DFT results

O_i point defect near the interface of a-Al<sub>2</sub>O<sub>3</sub> on a-InGa<sub>3</sub>Zn<sub>2</sub>O<sub>8</sub>, within amorphous InGa<sub>3</sub>Zn<sub>2</sub>O<sub>8</sub>, 1.6 Å off interface 2, attached to 1 O in charge state q = +2, to 2 Ga and 1 Zn in charge state q = -2
functional: TASK
remark: one site in one model; a metastable level in HSE06; includes a wider rearrangement of the stack; the same calculation in HSE06 missed its lab check
trap energy E<sub>T</sub> − E<sub>V</sub> for the 0/-1 transition, with respect to the a-InGa<sub>3</sub>Zn<sub>2</sub>O<sub>8</sub> valence band: 1.09 eV

O vacancy near the amorphous HfO<sub>2</sub>/amorphous InGa<sub>3</sub>Zn<sub>2</sub>O<sub>8</sub> interface, in the amorphous HfO<sub>2</sub>, 1.0 Å away from interface 1
functional: TASK
remark: one site in one model; one charge is only metastable; the same calculation in HSE06 missed its lab check
trap energy E<sub>T</sub> − E<sub>V</sub> for the +1/0 transition, with respect to the a-InGa<sub>3</sub>Zn<sub>2</sub>O<sub>8</sub> valence band: 3.48 eV